Computed values

| crystal | symmetry | case | functional | remark | substitution energy [eV] |
|---|---|---|---|---|---|
| ScAs₃S₆ | No. 11 | sulfur-site chlorine (Cl(S)) (site 2 of 6), 1 out of 24 | rev-vdW-DF2 | doubtful: it includes the strain energy of another functional's geometry | 0.18 |
| Sr₂MgAg | No. 123 | magnesium-site zinc (Zn(Mg)), 1 out of 8 | PET-OMat-S (machine-learned potential) | - | -0.22 |
| CsSiTe3 | Cc | Bi substituting for Te (site 2 of 6), 1 in 24 | PET-OMat-S (machine-learned potential) | - | 0.83 |
| Cu₂ZnSiS₄ (copper zinc silicon sulfide) | No. 31 | silicon-site rhenium (Re(Si)), 1 out of 4 | HSE06 | - | 2.93 |
| A15 Mo₃Sn | No. 223 | molybdenum-site tantalum (Ta(Mo)), 1 out of 24 | vdW-DF3-opt1 | - | -0.38 |
| GaVO₄ (gallium vanadate) | No. 63 | gallium-site germanium (Ge(Ga)), 1 out of 6 | r²SCAN | - | 2.16 |
| Nb₅Se₄ | No. 87 | niobium-site molybdenum (Mo(Nb)) (7-fold site), 1 out of 15 | LDA | doubtful: it includes the strain energy of another functional's geometry | 1.06 |
| A15 Mo3Al | Pm-3n | W substituting for Al, 1 in 8 | PET-MAD-S 1.6 (machine-learned potential) | - | 1.64 |